{"compound": "carbon replacing silicon at the interface between TiSi(001) and Si(111)", "system": "1.95×10¹⁴/cm²", "method": "r2SCAN meta-GGA", "remark": "another sort of site lies lower; the contact is strongly strained; a lone dopant may differ; an idealized interface; this method failed its lab check", "relative energy when substituting for Si in the bulk-like region of Si (main interface site = 0) [eV]": 1.07, "energy at the substitutional site in the sixth Si atomic layer relative to the main interface site [eV]": 1.03, "substitutional impurity energy in the third atomic plane of silicon, referenced to the principal interface site [eV]": 0.94, "site energy w.r.t. the main interface site (substitutional, 1st Si atomic layer) [eV]": 1.31, "E(interstitial at interface) − E(main interface site) [eV]": 0.05, "ΔE vs. main interface site (Si site, TiSi atomic layer 1) [eV]": 0.00}